Calculated properties

MACE-MPA-0 (machine-learned potential) run on YTiAl (space group P4/nmm) finished: bulk modulus = 64 GPa
PBEsol run on SnSi5 (space group Cmc21, No. 36) finished: bulk modulus = 70 GPa
MACE-MPA-0 (machine-learned potential) run on LaTiNi2 (space group Amm2, No. 38) (remark: doubtful: it relaxed to a cell whose proportions differ from the given one's by over 8%) finished: bulk modulus = 66 GPa
MACE-MPA-0 (machine-learned potential) run on PtNi3O6 (space group R3, No. 146) finished: bulk modulus = 146 GPa